Simulation summary

Compound; Symmetry; System; experimental value; Theory; Result
orthorhombic Sr₂RhO₂S₂; Imm2; -; -; DFT (PBE); largest S–ligand distance in the first coordination shell 2.603 Å
orthorhombic TiGeO₄; Cmmm; -; -; hybrid DFT (HSE06); computed smallest direct gap 2.910 eV
2H-WSe₂; -; under uniaxial strain of +2% in the [1-100] direction; WSe2 (P63/mmc): band gap = 1.2 eV (n-type); GFN1-xTB (tight binding); computed E_gap 1.3 eV
monoclinic Zr₆TiGeO₁₆; C2; biaxial ε∥ = -1.2%, (001) plane; -; rigid-ion Morse (force field); "E_strained − E_unstrained 4.919 meV atom⁻¹; average of the two in-plane principal stresses (tension taken as positive) -5.395 GPa"